When an interstitial N atom in diamond cubic Si [Fd-3m, no. 227] (charge state -1) is calculated with DFT (r2SCAN) (remark: such values missed their lab check; one k-point can split like atoms by about 0.3 eV; the frozen core may make Si's shifts 10 to 20% too large), the initial-state Si 2p binding-energy shift from the perfect crystal (one atom 3.5 Å from the defect's centre) is -0.48 eV, the initial-state Si 2p binding-energy shift from the perfect crystal (mean over 2 atoms 3.7 Å from the defect's centre) is -0.23 eV, the initial-state Si 2p binding-energy shift from the perfect crystal (mean over 2 atoms 3.8 Å from the defect's centre) is -0.23 eV and the initial-state Si 2p binding-energy shift from the perfect crystal (one atom 4.3 Å from the defect's centre) is -0.21 eV.